Calculated properties

We ran MACE-MPA-0 (machine-learned potential) on beta-IrTi (Pm-3m, No. 221) and found that its energy relative to the Cmmm phase is 81.66 meV per atom. When B2 W₀.₅Mo₀.₅ is calculated with TPSS (remark: doubtful: it includes the strain energy of another functional's geometry), the energy relative to the Cmmm phase is -10.46 meV per atom. When intermetallic VAl (Pmma, No. 51) is calculated with RPA@r2SCAN, the energy relative to the Cmmm phase is 23.76 meV per atom.